First-principles data

formula & symmetry & case & theory & remark & result & observed \\
\hline
fcc gold & - & neutral Oᵢ defect, 27-atom host supercell, chemical potentials taken from the elemental phases & revPBE+D3(BJ) & doubtful: it includes the strain energy of another functional's geometry & energy of formation 2.40 eV & - \\
Al₂Si₂Sr(112̄0) slab & P3̄m1 & 6.3 Å slab & PBE+D4 & - & E_vac − E_F 3.76 eV & - \\
Si₃Sn & R3̄m & In_Sn defect, substituted fraction x = 1/8 & PBEsol & - & substitutional energy 0.36 eV & - \\
Fe2SeTe & P-6m2 & (11-20) surface, 8.0 Å film & WC & - & electronic DOS in a window of about ±0.2 eV centered on the Fermi energy 1.548 states/eV per atom; spin polarisation near the Fermi level -35.70 %; highest spin moment of any atom 2.717 Bohr magnetons & - \\
Cd₂IP & P3m1 & neutral V_Cd defect (4-fold site), 36-atom host supercell, chemical potentials taken from the elemental phases & LDA & doubtful: it includes the strain energy of another functional's geometry & energy of formation 1.22 eV & - \\
HfN₂Ta(112̄0) slab & P6̄m2 & 4.5 Å slab & PBEsol & - & E_vac − E_F 3.99 eV & - \\
Mo₄Nb₂Ti & Cm & neutral Nb_Ti defect, 28-atom host supercell & PBEsol & - & mean radial shift ⟨Δr⟩ of the defect's first neighbours (negative if inward) 0.007 Å; largest atomic shift in the host crystal 0.028 Å & - \\
MgO₂Zn(112̄0) slab & P3m1 & 4.9 Å slab & PBE & - & ionization potential 5.21 eV & - \\
chalcopyrite ZGP & I4̄2d & - & HSE06 & - & calculated largest gap near E_F 1.903 eV; calculated energy of the lowest unoccupied state relative to the highest occupied state 1.903 eV & band gap 2.2 eV \\
orthorhombic perovskite magnesium metagermanate(001) slab & - & 9.9 Å slab & LAK & doubtful: it includes the strain energy of another functional's geometry & specific surface energy 1.44 J m-2 & - \\
ZrTiC2 & P4/mmm & (110) surface, 9.1 Å film & LDA & - & E_vac − E_F 4.33 eV & - \\
orthorhombic tungsten monophosphide & - & - & PBEsol & - & electronic DOS in a window of about ±0.2 eV centered on the Fermi energy 0.395 states/eV per atom & - \\